Q: What does HSEsol give for TlRbSe2 (space group I4/mcm)?
A: The calculated lowest direct bandgap is 1.99 eV, the calculated band gap in the presence of spin-orbit coupling is 1.83 eV, the ρ_calc is 6.13 g cm⁻³ and the decomposition energy (negative if stable) is 5 meV/atom.

Q: What does DFT (r2SCAN) give for Sr2LiNaF6 (space group Fm-3m)?
A: The V/N is 12.3 Å3/atom.

Q: What does r²SCAN+rVV10 give for ReRhFeO6 (space group P-421m)?
A: The magnetic energy difference ΔE = E_other − E_FM (lowest-energy other order) is -96 meV per magnetic atom.

Q: What does r²SCAN+U+rVV10 give for WCl2F3 (space group Cm)?
A: The calculated lowest direct bandgap is 1.46 eV.

Task: estimate the DFT (r2SCAN) result for Pt3GdB (space group P4mm).
Answer: ρ_calc 15.65 g cm⁻³, decomposition energy (negative if stable) -60 meV/atom, cohesive energy 6.43 eV per atom and density of states at the Fermi level 0.15 per eV per atom

Task: estimate the DFT (r2SCAN) result for In4SbP3 (space group I-42m).
Answer: ρ_calc 5.02 g cm⁻³ and cohesive energy 3.10 eV per atom

Task: estimate the r²SCANh result for Tl2P2S6 (space group Immm).
Answer: magnetic moment per atom 0.00 Bohr magnetons per atom

Task: estimate the hybrid DFT (HSE06) result for Cs2PbLa2S5 (space group R3m).
Answer: calculated lowest direct bandgap 2.41 eV

Task: estimate the r²SCAN+rVV10 result for CdBiO2I (space group Amm2).
Answer: decomposition energy (negative if stable) 10 meV/atom

Q: What does DFT-PBE give for Sn2Pt2NbSc (space group I-42d)?
A: The calculated band-gap energy is 0.92 eV.

Task: estimate the hybrid DFT (HSE06) result for YBS3 (space group R-3c).
Answer: calculated lowest direct bandgap 3.40 eV

Q: What does r²SCAN+U give for La2MnAlO6 (space group P21/c) (remark: the magnetic order is undecided)?
A: The magnetic moment per atom is 0.40 Bohr magnetons per atom.

Task: estimate the r²SCAN+rVV10 result for Hf2CdSrO6 (space group R3).
Answer: V/N 13.1 Å3/atom

Q: What does r²SCAN+rVV10 give for SnI2 (space group C2/m)?
A: The calculated band-gap energy is 1.82 eV.
Measurements on it find a band gap of 2.4 eV.

Q: What does DFT (r2SCAN) give for Sc2Pt2Al (space group P4/mbm)?
A: The ρ_calc is 9.23 g cm⁻³, the decomposition energy (negative if stable) is 148 meV/atom, the cohesive energy is 5.72 eV per atom and the density of states at the Fermi level is 0.79 per eV per atom.

Q: What does DFT (r2SCAN) give for Re2NbB (space group Cmcm)?
A: The bulk modulus B_0 is 326 GPa.